Simulation summary

[DFT-r2SCAN] CdIn2SnN4 in I-42m, No. 121, lattice parameters set to CdIn2GeN4 values (remark: without LO-TO splitting): top optical phonon = 704 cm⁻¹
[PET-MAD-S 1.6 (machine-learned potential)] Rb3WO3F3 in R3, No. 146: shear modulus (Hill average) = 11.37 GPa, Young's modulus (Hill average) = 30.85 GPa, elastic constant C11 = 56.39 GPa, elastic constant C12 = 33.74 GPa, elastic constant C13 = 26.17 GPa, elastic constant C33 = 43.40 GPa
[DFT-PBEsol] Tl2AgIrCl6 in P-3m1, No. 164: elastic Debye temperature = 104.5 K
[TPSS] CdGe3I8 in R-3m, No. 166: mean electron mass = 0.34 electron masses
[SevenNet-0 (machine-learned potential)] ZrPdNiGa in F-43m, No. 216: energy of formation = -0.61 eV per atom
[PET-OMat-S (machine-learned potential)] RbICl2 in R-3m, No. 166 (remark: without LO-TO splitting): top optical phonon = 247 cm⁻¹
[PBEsol+D4] NaBrCl2 in P63/mmc, No. 194: elastic constant C44 = -0.28 GPa
[DFT-PBEsol] In5PAs2Sb2 in R3m, No. 160: volume = 30.1 Å³ per atom
[DFT-HSE06] Ga2PSb in I-42d, No. 122: calculated band gap = 1.61 eV
[HSE12s] LaLiSTe in R-3m, No. 166: calculated band gap = 2.82 eV
[DFT-HSE06] Ir2CdAl in P4/mmm, No. 123: lowest optical phonon at the zone centre (negative if imaginary) = 102.8 cm⁻¹
[DFT-PBEsol] Ta2W3Mo in Amm2, No. 38: bulk modulus = 277 GPa
[DFT-r2SCAN] Ti2MnVPt4 in Cmmm, No. 65 (remark: without LO-TO splitting): top optical phonon = 282 cm⁻¹
[PET-MAD-S 1.6 (machine-learned potential)] MgScTa in P3m1, No. 156: shear modulus (Hill average) = 19.66 GPa, Young's modulus (Hill average) = 54.05 GPa, elastic constant C11 = 134.3 GPa, elastic constant C12 = 62.59 GPa, elastic constant C13 = 25.56 GPa, elastic constant C33 = 153.1 GPa
[SevenNet-l3i5 (machine-learned potential)] Li2SnGeS4 in Cm: shear modulus (Hill average) = 12.60 GPa, Young's modulus (Hill average) = 32.23 GPa, Poisson's ratio (Hill average) = 0.279, longitudinal speed of sound in a polycrystal = 3.643 km/s, transverse speed of sound in a polycrystal = 2.019 km/s, elastic Debye temperature = 237.6 K
[DFT-HSE06] SrS3 in P-421m: mean electron mass = 0.53 electron masses
[DFT-PBEsol] As2Al2N3P in Pmm2, No. 25: energy of formation = -0.07 eV per atom
[DFT-HSE06] Mg2PbSnTe4 in P2/m, No. 10: energy of formation = -0.65 eV per atom
[rMS-RPBEl] Cd2HgZnSe4 in P3m1: volume = 28.2 Å³ per atom
[DFT-HSE06] TiSi3C4 in Pmm2, No. 25: volume = 10.9 Å³ per atom
[rVV10] rhombohedral graphite (C) in R-3m, -1% uniaxial strain along [11-20]: energy relative to the unstrained cell = 2.859 meV/atom, uniaxial stress, positive in tension = -10.35 GPa
[DFT-r2SCAN] HfWCu4 in F-43m: net moment = 0.43 μB per atom
[DFT-PBEsol] WVRh6 in P-6m2, No. 187: resistivity at 300 K = 14.2 μΩ cm
[DFT-PBEsol] InGa2Al3Sb6 in P3m1, No. 156, (11-20) plane strained biaxially by +1%: volume = 30.2 Å³ per atom
[DD-RSH-CAM] Zn4SSe3 in P3m1, No. 156, under 1.5 GPa pressure: calculated smallest direct gap = 3.154 eV
[DFT (LDA)] Ag2MnSiS3Se in Cm, No. 8: net moment = 0.62 μB per atom
[PET-OMat-S (machine-learned potential)] Ga3AlN3P in P3m1, No. 156: volume = 13.6 Å³ per atom
[DFT-HSE06] PbGe2 in C2/m, No. 12: calculated band gap = 0.00 eV
[DFT-r2SCAN] TiRh2 in Cmmm, +0.5% biaxial strain in the (001) plane: density of states within about 0.2 eV of the Fermi level = 0.653 states/eV per atom, energy relative to the unstrained cell = 0.779 meV/atom, mean in-plane stress, positive in tension = 1.633 GPa
[DFT-HSE06] FeCoNi2 in P4/mmm, No. 123: net moment = 1.59 μB per atom
[DFT (LDA)] RhCu2Al in F-43m, No. 216: density of states within about 0.2 eV of the Fermi level = 0.436 states/eV per atom, mean Fermi velocity = 6.491 10⁵ m/s
[DFT-PBEsol] BaW2O6 in C2/m, No. 12: bulk modulus = 104 GPa